Simulation summary

Crystal & Space group & Theory & Result \\
\hline
Sr$_{2}$NiO$_{3}$F & P4/nmm & DFT-r2SCAN & elastic constant C13 73.33 GPa; elastic constant C33 178.5 GPa; elastic constant C44 46.95 GPa; largest spin moment on one atom 0.880 μB; Poisson's ratio (Hill average) 0.285; longitudinal speed of sound in a polycrystal 5.933 km/s \\
Mn$_{5}$Rh & P4/mmm & DFT-PBEsol & elastic constant C13 160.6 GPa; elastic constant C33 245.8 GPa; elastic constant C44 126.3 GPa; largest spin moment on one atom 2.729 μB; Poisson's ratio (Hill average) 0.327; longitudinal speed of sound in a polycrystal 5.686 km/s \\
NaLiTa$_{2}$S$_{4}$ & P$\bar{3}$m1 & DFT-HSE06 & elastic constant C13 39.40 GPa; elastic constant C33 149.0 GPa; elastic constant C44 47.71 GPa; Poisson's ratio (Hill average) 0.224; longitudinal speed of sound in a polycrystal 5.147 km/s; transverse speed of sound in a polycrystal 3.072 km/s \\
B2S3 & P3121 & DFT-PBEsol & elastic constant C13 12.86 GPa; elastic constant C33 43.81 GPa; elastic constant C44 27.01 GPa; Poisson's ratio (Hill average) 0.185; longitudinal speed of sound in a polycrystal 5.217 km/s; transverse speed of sound in a polycrystal 3.244 km/s \\